Simulation summary

Compound	Symmetry	Method	Volume [Å³ per atom]
Os₃Ti	Pm-3m, No. 221	PBE	14.6